Simulation summary

When BaPbSn (P-3m1) is calculated with r2SCAN+rVV10, the volumetric mass density is 7.07 g/cc, the energy relative to competing phases is 10 meV per atom, the cohesive energy is 3.61 eV atom⁻¹ and the electronic DOS g(EF) is 0.02 per eV per atom.

In experiments on Sb2AsS2 (C2/m), the density is 5.21 g/cm³ (pääkkönenite, calculated from X-ray cell). We ran r2SCAN+rVV10 on Sb₂AsS₂ (C2/m) and found that its volumetric mass density is 5.18 g/cc, its energy relative to competing phases is -9 meV per atom and its cohesive energy is 3.19 eV atom⁻¹.

When MgPt2Al2 (P-3m1) is calculated with r2SCAN meta-GGA, the volumetric mass density is 9.33 g/cc, the energy relative to competing phases is 31 meV per atom and the electronic DOS g(EF) is 0.31 per eV per atom.

When Tl₄Pt (Im-3m) is calculated with GGA-PBEsol, the volumetric mass density is 12.00 g/cc and the electronic DOS g(EF) is 0.52 per eV per atom.

When KIBr₂Cl₂ (I4cm) is calculated with r2SCAN+rVV10, the volumetric mass density is 3.32 g/cc, the energy relative to competing phases is 2 meV per atom and the cohesive energy is 2.21 eV atom⁻¹.

When InCs₃F₆ (Fm-3m) is calculated with r2SCAN meta-GGA, the volumetric mass density is 4.53 g/cc, the energy relative to competing phases is 19 meV per atom and the cohesive energy is 3.93 eV atom⁻¹.

When PbHgY (I4/mmm) is calculated with r2SCAN meta-GGA, the volumetric mass density is 10.31 g/cc, the cohesive energy is 2.93 eV atom⁻¹ and the electronic DOS g(EF) is 0.344 per eV per atom.

We ran r2SCAN meta-GGA on AlTiO₄H (Pm) and found that its volumetric mass density is 3.85 g/cc, its energy relative to competing phases is 38 meV per atom and its cohesive energy is 5.95 eV atom⁻¹.

Measurements on TiH2 (I4/mmm) find a density of 3.9 g/cm³ (tetragonal). We ran GGA-PBEsol on ε-TiH2 (I4/mmm) and found that its volumetric mass density is 3.97 g/cc and its electronic DOS g(EF) is 0.32 per eV per atom.

We ran r2SCAN+rVV10 on ReAl (P4/nmm) and found that its volumetric mass density is 12.62 g/cc, its energy relative to competing phases is -27 meV per atom, its cohesive energy is 6.22 eV atom⁻¹ and its electronic DOS g(EF) is 0.15 per eV per atom.

When YBaTe₂ (P6₃/mmc) is calculated with r2SCAN meta-GGA, the volumetric mass density is 5.66 g/cc, the energy relative to competing phases is 50 meV per atom, the cohesive energy is 4.46 eV atom⁻¹ and the electronic DOS g(EF) is 0.51 per eV per atom.

When antiperovskite PbSr₃O is calculated with r2SCAN+rVV10, the volumetric mass density is 5.94 g/cc, the energy relative to competing phases is -56 meV per atom, the cohesive energy is 4.06 eV atom⁻¹ and the electronic DOS g(EF) is 0.00 per eV per atom.

We ran r2SCAN+rVV10 on SnSbTe4 (P-3m1) and found that its volumetric mass density is 6.39 g/cc and its cohesive energy is 2.84 eV atom⁻¹.

When Tl₅O₂ (P-3m1) is calculated with vdW-DF3-opt2, the volumetric mass density is 10.48 g/cc, the energy relative to competing phases is 25 meV per atom and the electronic DOS g(EF) is 0.23 per eV per atom.

When tetragonal thallium indium telluride (I4/mcm) is calculated with r2SCAN meta-GGA, the volumetric mass density is 6.99 g/cc, the energy relative to competing phases is -75 meV per atom and the cohesive energy is 2.75 eV atom⁻¹.

Measurements on LaAl3 (P63/mmc) find a density of 4.12 g/cm³ (X-ray density). We ran r2SCAN meta-GGA on Ni3Sn-type lanthanum trialuminide (P6₃/mmc) and found that its volumetric mass density is 4.07 g/cc, its energy relative to competing phases is -29 meV per atom, its cohesive energy is 4.16 eV atom⁻¹ and its electronic DOS g(EF) is 0.34 per eV per atom.

We ran r2SCAN meta-GGA on SnCa₃N (Pm-3m) and found that its volumetric mass density is 3.60 g/cc, its energy relative to competing phases is -2 meV per atom, its cohesive energy is 3.81 eV atom⁻¹ and its electronic DOS g(EF) is 0.60 per eV per atom.

We ran r2SCAN meta-GGA on Au₂CuNi (P4/mmm) and found that its volumetric mass density is 15.10 g/cc, its cohesive energy is 3.82 eV atom⁻¹ and its electronic DOS g(EF) is 0.44 per eV per atom.

We ran GGA-PBEsol on Pd₂NaSb (Fm-3m) and found that its volumetric mass density is 8.75 g/cc and its electronic DOS g(EF) is 0.44 per eV per atom.

When CuBaTeF (P4/nmm) is calculated with r2SCAN meta-GGA, the volumetric mass density is 6.27 g/cc, the energy relative to competing phases is -10 meV per atom and the cohesive energy is 4.41 eV atom⁻¹.

When CsHgSbSe3 (Cc) is calculated with r2SCAN+rVV10, the volumetric mass density is 5.89 g/cc, the energy relative to competing phases is 12 meV per atom and the cohesive energy is 2.71 eV atom⁻¹.

We ran r2SCAN+rVV10 on RbCaBr₃ (rubidium calcium tribromide) (Pm-3m) and found that its volumetric mass density is 3.40 g/cc, its energy relative to competing phases is 40 meV per atom and its cohesive energy is 3.68 eV atom⁻¹.

When Tc4PH3 (R3m) is calculated with r2SCAN meta-GGA, the volumetric mass density is 9.45 g/cc, the energy relative to competing phases is 69 meV per atom, the cohesive energy is 4.58 eV atom⁻¹ and the electronic DOS g(EF) is 0.41 per eV per atom.

We ran r2SCAN meta-GGA on Ni₃MgB₂ (P6₂22) and found that its volumetric mass density is 6.26 g/cc, its energy relative to competing phases is -118 meV per atom, its cohesive energy is 5.07 eV atom⁻¹ and its electronic DOS g(EF) is 0.21 per eV per atom.

Experimentally, PbI2 (P-3m1) has a density of 6.2 g/cm³ (300 K) and a cohesive energy of 1.97 eV per atom. We ran r2SCAN+rVV10 on PbI₂ (plumbous iodide) (I4₁/amd) and found that its volumetric mass density is 5.88 g/cc and its cohesive energy is 2.68 eV atom⁻¹.

When BaTh4P5 (R-3m) is calculated with r2SCAN meta-GGA, the volumetric mass density is 7.50 g/cc, the energy relative to competing phases is 8 meV per atom, the cohesive energy is 5.95 eV atom⁻¹ and the electronic DOS g(EF) is 0.44 per eV per atom.

We ran r2SCAN+rVV10 on ScRhBi (F-43m) and found that its volumetric mass density is 9.10 g/cc, its energy relative to competing phases is -46 meV per atom, its cohesive energy is 4.98 eV atom⁻¹ and its electronic DOS g(EF) is 0.85 per eV per atom.

When BiBrF2 (Aem2) is calculated with r2SCAN+rVV10, the volumetric mass density is 6.49 g/cc, the energy relative to competing phases is 261 meV per atom and the cohesive energy is 3.24 eV atom⁻¹.

As measured, LiAlO2 (P41212) has a density of 2.615 g/cm³ (γ). When LiAlO₂ (lithium aluminium oxide) (P4₁2₁2) is calculated with r2SCAN meta-GGA, the volumetric mass density is 2.63 g/cc, the energy relative to competing phases is 11 meV per atom and the cohesive energy is 5.67 eV atom⁻¹.

When CuCl (F-43m) is measured, the density is 4.14 g/cm³ (γ, zincblende) and the cohesive energy is 143 kcal/mol (four-coordinate structure). We ran r2SCAN+rVV10 on γ-copper monochloride and found that its volumetric mass density is 4.36 g/cc, its energy relative to competing phases is 55 meV per atom and its cohesive energy is 3.30 eV atom⁻¹.

We ran r2SCAN meta-GGA on Pd₅Tl₂Se₄S₂ (C2/m) and found that its volumetric mass density is 8.08 g/cc, its energy relative to competing phases is 60 meV per atom, its cohesive energy is 3.52 eV atom⁻¹ and its electronic DOS g(EF) is 0.17 per eV per atom.

When ordered CuSe₀.₇₅S₀.₂₅ (P-43m) is calculated with r2SCAN meta-GGA, the volumetric mass density is 5.60 g/cc, the energy relative to competing phases is 14 meV per atom, the cohesive energy is 3.48 eV atom⁻¹ and the electronic DOS g(EF) is 0.80 per eV per atom.